First-principles data

WC gives Zr$_{2}$PdCu in P4/mmm, no. 123 a volume of 17.5 Å³/atom.

r2SCAN+D3(BJ) predicts that InBi4Se7 in P-3m1 (+1% biaxial strain in the (0001) plane) has a volume of 28.6 Å³/atom.

GFN1-xTB (tight binding) gives Zr$_{4}$S$_{5}$Se$_{2}$Te in P3m1, no. 156 (at 8 GPa) (remark: doubtful: it relaxed to a cell whose proportions differ from the given one's by over 8%) a volume of 19.8 Å³/atom.

MACE-MPA-0 (machine-learned potential) predicts that PdNi2 in P-3m1 has a volume of 12.6 Å³/atom.

PBEsol gives Cu$_{2}$PbSeS$_{2}$ in Cc, no. 9 (on the lattice of Cu2GeSeS2) a bulk modulus of 107 GPa.

HSE06 predicts that Ag$_{3}$LaGa$_{2}$O$_{6}$ in C2/m, no. 12 (+2% uniaxial strain along [100], other dimensions held) has a calculated smallest direct gap of 2.199 eV, a hole mass (harmonic mean over directions) of 1.252 m_e, an energy relative to the unstrained cell of 3.146 meV/atom and a uniaxial stress, positive in tension of 3.510 GPa.

r²SCAN predicts that Ti$_{12}$CO$_{3}$N$_{2}$ in Cmm2, no. 35 (at 5 GPa) has a density of states within about 0.4 eV of the Fermi level of 0.500 states/eV per atom.

PBEsol predicts that Y$_{2}$Co$_{4}$Si$_{3}$P in P4mm, no. 99 (spins ferromagnetic) has a density of states within about 0.2 eV of the Fermi level of 0.626 states/eV per atom, a spin polarisation near the Fermi level of 15.67 % and a largest spin moment on one atom of 0.319 μB.

LDA gives Sr$_{2}$Hg$_{3}$ZnGa$_{4}$ in P-4m2, no. 115 a calculated band gap of 0.00 eV.

M08-HX gives Na$_{2}$SiSe$_{3}$ in Cmc2$_{1}$, no. 36 (+1% biaxial strain in the (001) plane, other dimensions held) a calculated smallest direct gap of 5.237 eV.

WC predicts that Ga5Al3N4As4 in R3m (remark: doubtful: it includes the strain energy of another functional's geometry) has an energy of formation of -0.34 eV/atom.

DD-r2SCANH gives KTaO3 in R-3 a calculated band gap of 7.48 eV. In the lab, KTaO3 (Pm-3m) shows a band gap of 3.5 eV (n-type).